Simulation summary

β-Si3N4(0001) with NH2 and NH coverages of 6.0 and 6.0 nm⁻², band of the twist of NH2 bonded to Hf and Si (mixed with the rock of NH2 bonded to Hf and Si; the lower in wavenumber of 2 such; one mode per cell) at the reacting site before the step N-HfCl(NH2)2* + NH3 → N-Hf(NH2)3* + HCl (earlier: HfCl4 binds at N-H and loses Cl as HCl, then NH3 replaces the grafted group's Cl with NH2, releasing HCl (twice)), supercell cross-section 1.5 nm² / r2SCAN+rVV10 / portion of the band attributable to the stated motion: 69 %